Within ωB97M-V//r²SCAN+rVV10, the reaction O-H* + HfCl4 → O-HfCl3* + HCl at a full inhibitor layer of octylphosphonic acid (bound by OctPO3H2 + OH* → PC8H18O3* + H2O; 4.1 per nm²), less one molecule per cell, on amorphous SiO₂ with 4.1 OH/nm² (slab cell with a surface area of 1.45 nm²) (remark: not checked against measurements; one patch of a glass that a learned potential made; the reference layer relaxed to a lower form; the slab has a lower form; the top may be a constrained point on the way into the layer) is found to have an energy of the transition state with respect to the separated reactants of -0.34 eV and a TS energy on the inhibited surface relative to that on the uninhibited surface, each at its best site of 0.37 eV.

The reaction [C4H11O3Si]H* + Hf(NMe2)4 → [C4H11O3Si]Hf(NMe2)3* + HNMe2 (Hf(NMe2)4 = tetrakis(dimethylamido)hafnium) at a full inhibitor layer of butyltrihydroxysilane (bound by Si(nBu)(OH)3 → SiC4H11O3* + ½ H2; 5.4 per nm²) on bare Cu(111) (1.48 nm² cell) was studied in rev-vdW-DF2//r²SCAN+rVV10 (remark: not checked against measurements; from a constrained structure, not a true saddle; the reference layer relaxed to a lower form), where its energy of the transition state with respect to the separated reactants equals 4.42 eV and its surface reaction barrier starting from the adsorbed state equals 4.88 eV.

MoCl5 adsorbed on a full inhibitor layer of p-toluidine (bound by toluidine → C7H8N* + ½ H2; 5.6 per nm²), less one molecule per cell, on clean (100) surface of TiN (1.78 nm² slab cell, gas phase at 10 Pa) was studied in transition-state theory on optB88-vdW//r²SCAN+rVV10 (remark: not checked against measurements; each molecule is taken to wait as the bound ion; the adsorbed precursor is ionized, so this holds only at about one per cell; with estimated vibrations), where its base-10 logarithm of the equilibrium fractional coverage of the intact adsorbate at 400 °C, without reactions equals -3.7.

(2,4-dimethylpentadienyl)(ethylcyclopentadienyl)ruthenium adsorbed on pristine C54-TiSi₂(001) (slab cell with a surface area of 1.57 nm²) was studied in optB88-vdW//r²SCAN+rVV10 (remark: not checked against measurements; its electronic state is in doubt; the adsorbed molecule has a nearly broken bond; the slab has a lower form), where its molecular adsorption energy (negative if bound) equals -2.72 eV.

Within r²SCAN+rVV10, the reaction Ru(acac)3 → C15H20O6Ru* + H* (by C-H scission; Ru(acac)3 = tris(acetylacetonato)ruthenium) at a full inhibitor layer of bis(dimethylamino)dimethylsilane (bound by SiMe2(NMe2)2 → SiC6H17N2* + ½ H2; 1.9 per nm²), less one molecule per cell, on clean (0001) surface of ruthenium (slab cell with a surface area of 1.57 nm²) (remark: not checked against measurements; the top may be a constrained point on the way into the layer) is found to have an energy of the transition state with respect to the separated reactants of -0.54 eV and a TS energy on the inhibited surface relative to that on the uninhibited surface, each at its best site of 3.08 eV.

The reaction Hf(NMe2)4 → C8H23HfN4* + H* (by C-H scission; Hf(NMe2)4 = tetrakis(dimethylamido)hafnium) at a full inhibitor layer of tris(dimethylamino)(methyl)silane (bound by SiMe(NMe2)3 → SiC5H15N2* + C2H6N*; 1.3 per nm²), less one molecule per cell, on clean (110) surface of tungsten (1.48 nm² slab cell, gas phase at 10 Pa) was studied in transition-state theory on rev-vdW-DF2//r²SCAN+rVV10 (remark: not checked against measurements; with estimated vibrations), where its Arrhenius Ea of the reaction from the adsorbed state at 250 °C equals 0.34 eV, its log10 of the rate constant from the adsorbed state in s⁻¹ at 250 °C equals 9.9, its log10(k_−1/s⁻¹) for the reverse step at 250 °C equals 4.2 and its log10 of the reactive sticking probability at 250 °C equals 0.0.

Within transition-state theory on rev-vdW-DF2//r²SCAN+rVV10, MoO2Cl2 adsorbed on a full inhibitor layer of butanethiol (bound by BuSH + OH* → C4H9S* + H2O; 3.8 per nm²), less one molecule per cell, on surface-hydroxylated (1̄11)-oriented monoclinic HfO₂ carrying 2.3 terminally bound and 2.3 bridged OH per nm² (1.31 nm² slab cell, gas phase at 10 Pa) (remark: not checked against measurements; with estimated vibrations) is found to have a base-10 logarithm of the equilibrium fractional coverage of the intact adsorbate at 400 °C, without reactions of -1.7.

Within transition-state theory on rev-vdW-DF2//r²SCAN+rVV10, the reaction Ru(tmm)(CO)3 → Ru(tmm)(CO)2* + CO (Ru(tmm)(CO)3 = tricarbonyl(trimethylenemethane)ruthenium) at a full inhibitor layer of (dimethylamino)trimethylsilane (bound by SiMe3(NMe2) + H* → SiC3H9* + C2H7N; 2.3 per nm²), less one molecule per cell, on hydroxylated rutile SnO₂(110) surface, terminal OH density 4.7 nm⁻² and bridging OH density 4.7 nm⁻² (1.29 nm² slab cell, gas phase at 10 Pa) (remark: not checked against measurements; an unconfirmed saddle; sensitive to the slab's thickness; with estimated vibrations) is found to have an Arrhenius Ea of the reaction from the adsorbed state at 250 °C of 1.73 eV, a log10 of the rate constant from the adsorbed state in s⁻¹ at 250 °C of -2.8, a log10(k_−1/s⁻¹) for the reverse step at 250 °C of 10.4 and a log10 of the reactive sticking probability at 250 °C of -15.8.